First-principles data

MnP-type FeAs (Pnma)
functional: r2SCAN meta-GGA
magnetic moment: 0.00 μB/atom

TbPtSb (F-43m), at 300 K
functional: r2SCAN meta-GGA
frequency below which heat is carried in 100 nm grains (50%): 70 cm-1
frequency below which heat is carried in 100 nm grains (90%): 147 cm-1

gallium metaphosphate (#14)
functional: r2SCAN meta-GGA
rms displacement at 298 K (O, a): 0.109 Å
rms displacement at 298 K (O, b): 0.107 Å
rms displacement at 298 K (O, c): 0.106 Å

Ca3Ga2N4 (#12), at 600 K
functional: r2SCAN meta-GGA
median free path (heat carriers): 20 nm
median speed (heat carriers): 3.8 km/s
median lifetime (heat carriers): 4.5 ps